We ran HISS on the (110) C$_{2}$CrNb$_{2}$W surface [P4mm] (8.9 Å film) (remark: doubtful: it includes the strain energy of another functional's geometry) and found that its γ$_{surf}$ is 2.51 J/m².
When the (111) surface of RhNi3 [Pm-3m] (6.2 Å film) is calculated with SevenNet-0 (machine-learned potential), the γ$_{surf}$ is 1.66 J/m².
We ran r²SCAN+SOC on the (001) CuMg$_{5}$Rh$_{6}$ surface [Immm] (13.0 Å film) (remark: doubtful: it includes the strain energy of another functional's geometry) and found that its γ$_{surf}$ is 1.71 J/m².
We ran PBEsol on the (11$\bar{2}$0) As$_{2}$CuY$_{2}$ surface [P6$_{3}$/mmc] (8.1 Å film) and found that its γ$_{surf}$ is 1.48 J/m².
When the (010) Al$_{5}$MnRh$_{6}$ surface [Cmmm] (12.6 Å film) is calculated with HSE06 (remark: doubtful: it includes the strain energy of another functional's geometry), the γ$_{surf}$ is 2.29 J/m².
When the (001) InNiO$_{3}$ surface [Pnma] (10.2 Å film) is calculated with r²SCAN+rVV10, the γ$_{surf}$ is 1.76 J/m².
When the (100) surface of CsLiPbSe2 [C2/m] (7.6 Å film) is calculated with HSE03+SOC (remark: doubtful: it includes the strain energy of another functional's geometry), the γ$_{surf}$ is 0.03 J/m².
When the (10$\bar{1}$0) Al$_{2}$Ir$_{3}$Mn surface [P$\bar{3}$m1] (14.7 Å film) is calculated with optB88-vdW (remark: doubtful: it includes the strain energy of another functional's geometry), the γ$_{surf}$ is 2.60 J/m².
We ran r2SCAN on the (100) AlGeTa$_{4}$ surface [I422] (12.5 Å film) and found that its γ$_{surf}$ is 2.83 J/m².
When the (010) surface of SrMg5In2 [Immm] (13.0 Å film) is calculated with HSE06 (remark: doubtful: it includes the strain energy of another functional's geometry), the γ$_{surf}$ is 0.63 J/m².
We ran vdW-DF on the (10$\bar{1}$1) O$_{6}$Os$_{2}$Sr surface [P$\bar{3}$1m] (10.2 Å film) (remark: doubtful: it includes the strain energy of another functional's geometry) and found that its γ$_{surf}$ is 0.85 J/m².
When the (001) Cu$_{2}$LaNi surface [P$\bar{1}$] (6.0 Å film) is calculated with MACE-MPA-0 (machine-learned potential), the γ$_{surf}$ is 0.82 J/m².